Computed values

monoclinic (P21/c) Hf0.5Zr0.5O2 with Li on 6.25% of the cation sites and compensating vacancies on 4.69% of the O sites, stress-free, one quasi-random Hf15Zr15Li2O61 cell by HSE06 on r2SCAN+rVV10 geometries (remark: not checked against measurements; the polar phase is strongly distorted) => highest occupied electronic level measured from that of the polar Pca2_1 structure, with energies lined up at the anions -0.02 eV, conduction-band offset relative to the polar Pca21 phase (anion-aligned) -0.19 eV
HfO2:La (tetragonal P42/nmc, 12.5 cat.% La, compensating V_O at 3.12% of O sites, dopants sequentially filling adjacent cation planes ⊥ polar-phase c axis), stress-free, Hf28La4O62 cell by HSE06 on r2SCAN+rVV10 geometries (remark: not checked against measurements; the polar phase is strongly distorted; the tetragonal cell is distorted, and is tetragonal only on average) => highest occupied electronic level measured from that of the polar Pca2_1 structure, with energies lined up at the anions -0.19 eV, conduction-band offset relative to the polar Pca21 phase (anion-aligned) 0.32 eV
antipolar o-Hf0.25Zr0.75O2 (Pbca) with 6.25% Y cation substitution compensated by 1.56% vacancies on the O sublattice, stress-free, one quasi-random Zr23Hf7Y2O63 cell by HSE06 on r2SCAN+rVV10 geometries (remark: not checked against measurements) => highest occupied electronic level measured from that of the polar Pca2_1 structure, with energies lined up at the anions -0.10 eV, conduction-band offset relative to the polar Pca21 phase (anion-aligned) 0.02 eV
(Ba, W):ZrO2, antipolar orthorhombic Pbca, Ba/(all cations) = 6.25%, W/(all cations) = 6.25%, stress-free, one quasi-random Zr28Ba2W2O64 cell by HSE06 on r2SCAN+rVV10 geometries (remark: not checked against measurements) => highest occupied electronic level measured from that of the polar Pca2_1 structure, with energies lined up at the anions 0.27 eV, conduction-band offset relative to the polar Pca21 phase (anion-aligned) -0.20 eV
O-deficient, Ho-doped monoclinic Hf0.5Zr0.5O2 (P21/c), 12.5% of cation sites holding Ho and 3.12% of O sites empty for charge neutrality, stress-free, one quasi-random Hf14Zr14Ho4O62 cell by HSE06 on r2SCAN+rVV10 geometries (remark: not checked against measurements; 4f levels left out) => highest occupied electronic level measured from that of the polar Pca2_1 structure, with energies lined up at the anions -0.03 eV, conduction-band offset relative to the polar Pca21 phase (anion-aligned) -0.17 eV
antipolar Pbca Hf0.5Zr0.5O2 co-doped with 6.25% Sc on the cation sublattice and 3.12% H on the anion sublattice, stress-free, one quasi-random Hf15Zr15Sc2O62H2 cell by HSE06 on r2SCAN+rVV10 geometries (remark: not checked against measurements) => highest occupied electronic level measured from that of the polar Pca2_1 structure, with energies lined up at the anions -0.07 eV, conduction-band offset relative to the polar Pca21 phase (anion-aligned) -0.15 eV
monoclinic (P21/c) ZrO2 with La on 6.25% of the cation sites and Mo on 3.12% of the cation sites, stress-free, one quasi-random Zr29La2MoO64 cell by HSE06 on r2SCAN+rVV10 geometries (remark: not checked against measurements) => highest occupied electronic level measured from that of the polar Pca2_1 structure, with energies lined up at the anions -0.02 eV, conduction-band offset relative to the polar Pca21 phase (anion-aligned) -0.04 eV
antipolar orthorhombic (Pbca) ZrO2 with La on 12.5% of the cation sites and Mo on 6.25% of the cation sites, stress-free, one quasi-random Zr26La4Mo2O64 cell by HSE06 on r2SCAN+rVV10 geometries (remark: not checked against measurements) => highest occupied electronic level measured from that of the polar Pca2_1 structure, with energies lined up at the anions 0.07 eV, conduction-band offset relative to the polar Pca21 phase (anion-aligned) -0.05 eV
non-polar orthorhombic HfO2 (space group Pbcn) co-doped with 6.25 cat.% Ca and 12.5 cat.% Nb, stress-free, one quasi-random Hf26Nb4Ca2O64 cell by HSE06 on r2SCAN+rVV10 geometries (remark: not checked against measurements) => highest occupied electronic level measured from that of the polar Pca2_1 structure, with energies lined up at the anions -0.22 eV, conduction-band offset relative to the polar Pca21 phase (anion-aligned) -0.06 eV
Pbca ZrO2 with 3.12% Mg cation-site substitution, 1.56% compensating O-site vacancies and 3.12% uncompensated O-site vacancies, stress-free, one quasi-random Zr31MgO61 cell by HSE06 on r2SCAN+rVV10 geometries (remark: not checked against measurements) => highest occupied electronic level measured from that of the polar Pca2_1 structure, with energies lined up at the anions -0.31 eV, conduction-band offset relative to the polar Pca21 phase (anion-aligned) -0.28 eV
(Ca, Mo):ZrO2, antipolar orthorhombic Pbca, Ca/(all cations) = 6.25%, Mo/(all cations) = 6.25%, stress-free, one quasi-random Zr28Ca2Mo2O64 cell by HSE06 on r2SCAN+rVV10 geometries (remark: not checked against measurements) => highest occupied electronic level measured from that of the polar Pca2_1 structure, with energies lined up at the anions -0.08 eV, conduction-band offset relative to the polar Pca21 phase (anion-aligned) -0.09 eV
non-polar orthorhombic (Pbcn) HfO2 with La on 6.25% of the cation sites, compensating vacancies on 1.56% of the O sites and uncompensated vacancies on 1.56% of the O sites, stress-free, one quasi-random Hf30La2O62 cell by HSE06 on r2SCAN+rVV10 geometries (remark: not checked against measurements) => highest occupied electronic level measured from that of the polar Pca2_1 structure, with energies lined up at the anions -1.42 eV, conduction-band offset relative to the polar Pca21 phase (anion-aligned) -0.41 eV
charge-compensated Al-doped tetragonal Hf0.25Zr0.75O2 (P42/nmc) with Al on 6.25% of cation sites and vacancies on 1.56% of O sites, stress-free, one quasi-random Zr23Hf7Al2O63 cell by HSE06 on r2SCAN+rVV10 geometries (remark: not checked against measurements) => highest occupied electronic level measured from that of the polar Pca2_1 structure, with energies lined up at the anions -0.13 eV, conduction-band offset relative to the polar Pca21 phase (anion-aligned) 0.18 eV
scandium- and fluorine-doped Hf0.5Zr0.5O2 in the nonpolar Pbcn o-phase (3.12% of cation sites and 1.56% of anion sites, respectively), stress-free, one quasi-random Zr16Hf15ScO63F cell by HSE06 on r2SCAN+rVV10 geometries (remark: not checked against measurements) => highest occupied electronic level measured from that of the polar Pca2_1 structure, with energies lined up at the anions -0.39 eV, conduction-band offset relative to the polar Pca21 phase (anion-aligned) 0.16 eV
antipolar o-Hf0.75Zr0.25O2 (Pbca) with 6.25% Gd cation substitution compensated by 1.56% vacancies on the O sublattice, stress-free, one quasi-random Hf23Zr7Gd2O63 cell by HSE06 on r2SCAN+rVV10 geometries (remark: not checked against measurements; 4f levels left out) => highest occupied electronic level measured from that of the polar Pca2_1 structure, with energies lined up at the anions -0.12 eV, conduction-band offset relative to the polar Pca21 phase (anion-aligned) 0.39 eV
(Sr, W):ZrO2, antipolar orthorhombic Pbca, Sr/(all cations) = 6.25%, W/(all cations) = 6.25%, stress-free, one quasi-random Zr28Sr2W2O64 cell by HSE06 on r2SCAN+rVV10 geometries (remark: not checked against measurements) => highest occupied electronic level measured from that of the polar Pca2_1 structure, with energies lined up at the anions 0.04 eV, conduction-band offset relative to the polar Pca21 phase (anion-aligned) -0.14 eV